DFT results

Task: estimate the MACE-MPA-0 (machine-learned potential) result for rhombohedral BaTiO3 [R3m].
Answer: energy relative to the Amm2 phase -0.92 meV/atom